Calculated properties

harmonic transition-state theory on RPBE//rev-vdW-DF2 run on reaction Rh(MeCp)(chd)* → Rh(cyclo[C(CH2)CHCHCHCH])(chd)* + H* on Rh(111) precovered with 10.2 H per nm², 1.57 nm² cell, chd: 1,3-cyclohexadiene (remark: may be too fast, as any rise to the separated fragments isn't counted; the reactant is unbound in this method, so this means little) finished: log10 of the rate constant of the forward reaction in s⁻¹ at 200 °C = 5.9, log10 of the rate constant of the forward reaction in s⁻¹ at 300 °C = 7.1, log10 of the rate constant of the forward reaction in s⁻¹ at 400 °C = 8.0
HSE06//r2SCAN+rVV10 run on reconstructed SrO-terminated tetragonal SrTiO3(001) after hydroxylation, with bridging OH on two Sr and lattice OH, in which 5.0 OH per nm² have been replaced by Cl, reaction OH(surface) + HCl(g) → Cl(surface) + H2O(g), 1.21 nm² surface cell (remark: not checked against measurements; a rebuilt layer, which a real surface needn't reach) finished: coverage-averaged reaction energy, 0 → this coverage = -0.82 eV, mean energy change of the reaction on going from 3.3 nm⁻² to this coverage = -0.49 eV
HSE06 on r2SCAN geometries run on amorphous In-Ga oxide (In:Ga = 1:5), O atom (bonded to 3 Ga; 3.65 Å from the defect) at an O vacancy holding one H (charge -1; as H on metal; the missing O was bonded to 3 Ga; nearest metals Ga at 1.7 Å, Ga at 1.8 Å, Ga at 2.2 Å, In at 3.2 Å and Ga at 3.4 Å) (remark: such values missed their lab check; a learned potential made the glass; metals trap two of the electrons, and in HSE06 such forms are almost never as stable as charge +1) finished: ¹⁷O quadrupole coupling C_Q (eQV_zz/h) = 5.17 MHz
RPBE on rescaled r2SCAN geometries run on MoP (molybdenum monophosphide) (P-6m2), freestanding 0.84-nm-thick (10-10)-oriented thin film, asymmetric slab of 6 atomic layers, ordered O adlayer of 9.7 atoms/nm² on the P-terminated top surface, T = 300 K, transport along [1-210] (remark: not checked against measurements; very sensitive to the Fermi level) finished: ballistic conductance normalised to width = 5.65 G₀/nm, G_ballistic/A = 0.518 ×10¹⁵ S/m², ballistic G/A as a fraction of the bulk value = 0.857, bulk-normalized conductivity (CRTA, same τ as bulk) = 0.580, G_bal/G_bal,clean along the same crystal direction = 0.735
PBE0-D3(BJ)/SMD//B3LYP-D4 run on aqueous cleavage of the Si-O bond of Si(OSiH3)2(SiH3)-OSiH3 (a cluster model of silicon's native oxide) by H3PO4, 3 additional explicit H₂O, etchant at 1 mol L⁻¹, associative reaction path (remark: this method missed its lab check; in ωB97M-V/SMD it lies below a neighboring minimum, so is no barrier from that side) finished: ΔG(TS2, Si–O cleavage + H transfer) vs. separated reactants at 25 °C = 69.7 kJ mol⁻¹
optB88-vdW//rev-vdW-DF2 run on Ir(CH2CHCH2)3 on the (111) surface of iridium precovered with 5.0 CH3C species per nm², surface cell area 1.61 nm² (remark: the same calculation in rev-vdW-DF2 missed its lab check on clean surfaces) finished: adsorption energy E_ads (negative = bound) = -0.77 eV
DFT-HSE06 run on HfZrO4 (hafnium zirconate) (Pc), pair made of a W-on-Hf substitution and an O vacancy, polar orthorhombic phase, Hf and Zr in alternate (001) planes, charge 0, spin 1, on the O site with 2 Hf and 2 Zr at a mean 2.19 Å, about C1 symmetry, nucleus: O with 1 Hf at 2.14 Å, 2 Zr at 2.15 to 2.21 Å and 1 W at 2.17 Å, 2.17 Å from the atom with the most spin finished: spin-up minus spin-down p occupation in the atom's PAW sphere = 0.001 electrons
DFT-PBEsol run on F diffusion in the Ru bulk (remark: the same calculation in r2SCAN missed its lab check) finished: excess energy of F on a substitutional site over the most favorable F configuration there = 0.00 eV, interstitial fluorine energy relative to the most stable fluorine state there = 1.48 eV
rev-vdW-DF2 run on α-cristobalite SiO2(101) surface with 4.9 single silanol groups per nm², band of the umbrella of CH3 bonded to O (2 modes per cell) at the reacting site after the step O-Hf(OMe)3* + H2S → O-Hf(OMe)2(SH)* + MeOH (earlier: Hf(OMe)4 monomer binds at O-H and loses OMe as MeOH), cell area 1.6 nm² (remark: such values missed their lab check in r2SCAN+rVV10; the product may have lower forms) finished: harmonic freq. (intensity-weighted avg.) = 1428 cm^-1
rev-vdW-DF2 run on the reaction CHNH2* → CHNH* + H* on Al-terminated D023-ZrAl3(110) finished: dTS(N-H), breaking bond = 1.26 Å, absolute value of the transition-state imaginary frequency, frozen slab = 850 cm^-1, net Bader charge on the adsorbate in the activated complex = -1.55 e, ZPE difference between transition state and initial state = -0.18 eV
ωB97X-D3(BJ) run on gas-phase formation of PtH4F2 and SiH3F from PtH3F3 and SiH4 via ligand exchange (remark: a species has a lower, rearranged form; a species is a high-lying triplet, not what would really form) finished: entropy of reaction at 298 K and 1 bar = 17.9 J/(mol K), zero-point energy difference (products minus reactants) = -3.9 kJ mol⁻¹
DFT-r2SCAN run on BP (F-43m) with Si on 6.25% of the P sites (2.7×10²¹ cm⁻³), periodic array of neutral dopants, at the undoped r2SCAN lattice, no spin-orbit coupling (remark: the same calculation in HSE06 missed its lab check) finished: calculated shift in band-gap energy when the undoped host is given as many holes, balanced by a uniform negative background charge = 0.039 eV, m*_opt (undoped host + jellium, same hole concentration) = 0.448 m0, unscreened plasma energy of the undoped host at the same hole concentration with a jellium background = 2.87 eV
r2SCAN ΔSCF run on m-hafnium dioxide, pair made of a Lu-on-Hf substitution and a Nb-on-Hf substitution, charge 0, atom: Nb with 7 O at 1.89 to 2.25 Å, part of the defect (remark: such values missed their lab check, which had only other elements) finished: Nb 3d core-level shift with respect to Nb_Hf in the +1 charge state = -0.30 eV, initial-state Nb 3d binding-energy shift with respect to the Nb_Hf defect with charge +1 = -0.32 eV, final-state contribution to the Nb 3d core-level shift relative to Nb on the Hf site in charge state +1 = 0.02 eV
PBEsol (partly with r2SCAN force constants) + T-matrix and Boltzmann transport run on 3C-carborundum, Y-on-Si substitution, charge state +1, 2 unpaired electrons, free-carrier scattering neglected, defect concentration 1 × 10²⁰ cm⁻³ (remark: the same calculation in r2SCAN missed its lab check on dopants that give free carriers; the defect's scattering is probably a little low; leaves out scattering by the defect's spin or reorientation; may not be converged in the phonon mesh; from a small supercell, whose images affect the defect strongly) finished: lattice thermal conductivity (T = 300 K, boundary mean free path Λb = 20 nm) = 28.3 W/m·K, lattice thermal conductivity (T = 300 K, boundary mean free path Λb = 100 nm) = 58.5 W/m·K, lattice thermal conductivity (T = 300 K, boundary mean free path Λb = 1000 nm) = 86.9 W/m·K
RPBE run on a single Al adatom on bare RuO2(110), unreacted with the surface (remark: the same calculation in r2SCAN+rVV10 missed its lab check; the slab's magnetism may be an artefact) finished: binding energy relative to the free atom (positive = bound) = 3.91 eV
DFT-r2SCAN run on a-GaZnO (Ga:Zn = 1:2), O atom (of a hydroxyl; neighbours Zn at 1.91 Å (which has 4 O), Zn at 2.03 Å (4 O), Zn at 2.19 Å (5 O); H at 1.027 Å; 1.03 Å from the defect) at interstitial H (charge -1; as a hydroxyl; nearest metals Zn at 2.2 Å, Zn at 2.4 Å, Zn at 2.5 Å, Zn at 2.6 Å and Zn at 2.7 Å) (remark: not checked against measurements; a learned potential made the glass; metals trap two of the electrons, and in HSE06 such forms are almost never as stable as charge +1; includes a lasting rearrangement of the glass; without the cell's charged background, about 0.2 eV higher per unit of positive charge; with the core hole its sign may differ) finished: initial-state O 1s core-level shift (CLS) from the mean O binding energy in the defect-free film = 0.11 eV, change in the atom's initial-state O 1s binding energy on introducing the defect = 0.22 eV
DFT-r2SCAN run on non-crystalline In–Ga–Zn oxide with [In]:[Ga]:[Zn] = 5:1:6, O atom (bonded to 1 In and 3 Zn; 3.37 Å from the defect) at an O vacancy (charge 0; the missing O was bonded to 3 In; nearest metals In at 1.5 Å, In at 2.2 Å, In at 2.6 Å, In at 3.5 Å and Zn at 3.5 Å) (remark: such values missed their lab check; a learned potential made the glass; includes a lasting rearrangement of the glass) finished: ¹⁷O quadrupole coupling C_Q (eQV_zz/h) = -3.01 MHz, EFG asymmetry parameter η = 0.51
r2SCAN ΔSCF on r2SCAN+rVV10 geometries run on hydroxylated wurtzite ZnO(0001) (5.6 bridging OH/nm²), O atom (in C2H7O3Sn; bonded to C and Sn) of the adsorbed product of the step O-Sn(OMe)3* + H2O → O-Sn(OH)(OMe)2* + MeOH (earlier: Sn(OMe)4 monomer binds at O-H and loses OMe as MeOH), at a coverage of 0.92/nm² (remark: its lab check passed, but had no case like this; the slab has an unscreened polarization field; the product may have lower forms) finished: final-state contribution to the O 1s core-level shift relative to the substrate peak = 1.04 eV
HSE06-D3(BJ)//r2SCAN+rVV10 run on LaCl3(10-10), reaction La(NH2)3* → La vacancy + La(NH2)3(g) at a top La atom (originally bonded to 8 Cl), 1.96 nm² surface cell (remark: not checked against measurements; a state may be metastable) finished: energy required for desorption of the etch product = 5.22 eV
DFT-r2SCAN run on amorphous form of Ga2O3, O atom (bonded to 3 Ga; 3.97 Å from the defect) at an O vacancy holding one H (charge +1; as H on metal; the missing O was bonded to 3 Ga; nearest metals Ga at 1.7 Å, Ga at 1.9 Å, Ga at 2.3 Å, Ga at 3.0 Å and Ga at 3.7 Å) (remark: not checked against measurements; a learned potential made the glass; without the cell's charged background, about 0.2 eV higher per unit of positive charge; with the core hole its sign may differ) finished: initial-state O 1s core-level shift (CLS) from the mean O binding energy in the defect-free film = 0.46 eV, change in the atom's initial-state O 1s binding energy on introducing the defect = 0.09 eV
DFT-HSE06 run on C_O-H complex near the amorphous Al2O3/bixbyite In2O3(001) interface, at a depth of 0.4 Å in amorphous Al2O3 from interface 1 (remark: one site in one model; the passivant doesn't stay bonded at the defect; its depth differs with its charge; this method missed its lab check) finished: isotropic C-13 HFC of the atom with the most spin, q = +6 = 148.6 MHz
LAK on r2SCAN geometries run on Ge-substituted AlN (P63mc, Al-site dopant fraction 1.39%, dopant density 6.7×10²⁰ cm⁻³), neutral dopants in a periodic supercell, undoped r2SCAN lattice parameters, without SOC (remark: not checked against measurements; one dopant per cell can't show mixed charge states) finished: number of free charge carriers in the host bands per impurity atom = 0.00
r2SCAN ΔSCF on HSE06 geometries run on SiO2/Si0.75Ge0.25(001) stack with the Si0.75Ge0.25 coherently strained to silicon, Si atom (bonded to 1 O at 1.64 Å, 2 Si at 2.33 to 2.35 Å and 1 Ge at 2.39 Å; bonded to the added O; 1.0 Å into the Si0.75Ge0.25 from the interface) at a Si dangling bond (backed by two Si and one Ge, a model of the Pb1 centre) with added OH (charge 0; 0.2 Å into the amorphous SiO2 from the interface) in a stack (remark: atoms' shifts narrowly missed their lab check; one small model of the interface; the alloy is an ordered stand-in; the frozen core made Si's shifts 12% too large in test molecules) finished: ΔEB(Si 2p) with respect to the mean EB inside the Si0.75Ge0.25 without the defect = 0.66 eV
HSE06 on r2SCAN geometries run on a-InZnO (In:Zn = 1:3), Zn atom (bonded to 5 O; 3.37 Å from the defect) at interstitial H (charge -1; as H on metal; nearest metals Zn at 1.6 Å, Zn at 1.7 Å, Zn at 2.0 Å, Zn at 2.6 Å and Zn at 3.4 Å) (remark: such values missed their lab check; a learned potential made the glass; usually not the lowest form at this charge) finished: ⁶⁷Zn quadrupolar coupling constant C_Q = 15.9 MHz